First-principles data

HSE06 predicts that AlPd2Sn3 [Pn-3m, no. 224] has an elastic Debye temperature θD of 227.9 K.

mBEEF predicts that C2N3Nb4Ta [P-6m2, no. 187] has an average DOS within approximately ±0.2 eV of the Fermi level of 0.413 states/eV per atom.

EAM (force field) predicts that L11 CuNi has a lowest Γ-point phonon frequency excluding acoustic modes (imaginary reported as negative) of 130.5 cm^-1.

PBEsol gives CaO2 [Immm] an atomic volume of 13 Å³ per atom.